DFT results

## tetragonal SrTiO3 (space group I4/mcm), Mn on Ti's site, charge 0, spin 3/2, about C1 symmetry, nucleus: O with 1 Mn at 1.88 Å, 1 Ti at 2.04 Å and 3 Sr at 2.65 to 2.78 Å, 1.88 Å from the atom with the most spin
hybrid DFT (HSE06) results
remark: some of the distortion may be the host's own; its structure isn't quite that of the measured centre
¹⁷O isotropic hyperfine coupling constant: 0.26 MHz
axial component of the ¹⁷O hyperfine tensor, (A∥ − A_iso)/2: 3.95 MHz
¹⁷O C_Q: -5.05 MHz
quadrupole asymmetry parameter: 0.01
site spin magnetisation (Voronoi-cell integration): 0.019 electrons
local p-channel spin population (PAW-sphere projection): 0.004 electrons

## a free-standing (-111) film of 6 cation layers cut from monoclinic (P21/c) Hf0.5Zr0.5O2, Hf and Zr in alternate planes, with 2 H2O taken up on each face, doped with 2 Gd for Hf and 1 O vacancy per 44 Å² cell, dopants in the outermost cation layer at the face with the higher vacuum level before doping
PBEsol on r2SCAN+rVV10 geometries results
remark: not checked against measurements; sensitive to the arrangement of H
doping-induced change in the work function difference between faces (initially higher vacuum-level face minus initially lower): -1.47 eV

## hexagonal BN, complex of N on the B site and B on the N site (NB–BN), at the measured lattice, charge -1, spin 1/2, about C1 symmetry, nucleus: B with 2 N at 1.44 to 1.49 Å and 1 B at 1.60 Å, with the most spin
r2SCAN on HSE06 geometries results
remark: this charge is never the stable one; in a test radical the isotropic part was over 25% off the all-electron value
isotropic ¹¹B hyperfine coupling constant: 16.9 MHz
axial part b of the boron-11 hyperfine tensor (where A∥ = a + 2b): 19.9 MHz

## CH2CH2I(ads) on CO-precovered Mo(110) with a CO areal density of 10.7 × 10^14 cm⁻², cell cross-section 1.12 nm^2
optB88-vdW//rev-vdW-DF2 results
remark: the same calculation in rev-vdW-DF2 missed its lab check on clean surfaces
formation energy w.r.t. CH4(g) + HI(g) + H2(g): 2.35 eV